DFT results

GFN1-xTB (tight binding) predicts that HfIr7 in Fm-3m has a mean atomic volume of 16.3 Å³/atom.

PET-OMat-S (machine-learned potential) gives HfPd2P2 in P-3m1 an E_f of -0.78 eV atom⁻¹.